crystal; system; functional; remark; reaction enthalpy at 298 K [eV]
reaction NbCp(CO)4(g) + Si2H6(g) → NbSi2(s) + 5/3 CH3CCH(g) + 4 CO(g) + 13/6 H2(g); -; ωB97M(2) with measured sublimation enthalpies and rev-vdW-DF2's formation energy of the solid; the same calculation in ωB97M-V missed its lab check; 2.20
reaction Rh(hfac)(CO)2(g) + 3 (CH3)2NNH2(g) → Rh(s) + 3 CH3NCH2(g) + 3 HCN(g) + 4 CO(g) + 1/2 H2(g) + 6 HF(g); hfac: hexafluoroacetylacetonate; ωB97M(2) with measured sublimation enthalpies; the same calculation in ωB97M-V missed its lab check; 2.48